Computed values

At the PBEsol + Landauer transport level, Ni at the Σ5 (001) twist grain boundary in fcc Rh (substituting for Rh, 1.38 solute atoms per nm²) (remark: the same calculation in r2SCAN missed its lab check on pure metals' clean boundaries; what a magnetic solute adds depends strongly on the functional; the functionals differ on the solute's moment; may not be converged; its magnetic state is unsure) shows a specific resistance of one spin channel alone (spin up) of 0.875 fΩ m² and a specific resistance of one spin channel alone (spin down) of 0.875 fΩ m².